tetragonal Ir4Zn3Ga (I4/mmm) was studied in r2SCAN, where its 4p orbital population per Ga atom (occupied states) equals 2.5 and its centre of gravity of the occupied Ga 4p states with respect to the Fermi energy equals -4.53 eV.
Within r2SCAN+U shifted to the HSE06 gap, NaCrW2O8 (P2/c) is found to have a static refractive index n(0) of 2.14, a clamped-ion dielectric permittivity ε(∞) of 4.59, an index of refraction at 589 nm of 2.21, a Δn(λ → ∞) of 0.064, a refractive-index anisotropy at 589 nm of 0.073 and an Abbe number of 24.
Ba2GeAs2 (P21/c) was studied in r2SCAN+rVV10, where its elastic tensor component C44 equals 19.8 GPa, its elastic tensor component C55 equals 22.2 GPa, its elastic tensor component C66 equals 30.4 GPa, its elastic tensor component C15 equals 4.5 GPa, its elastic tensor component C25 equals -7.8 GPa and its elastic tensor component C35 equals 8.7 GPa.
orthorhombic LaCo5Si3 (Cmcm) was studied in r2SCAN, where its DOS at the Fermi level equals 0.40 per eV per atom.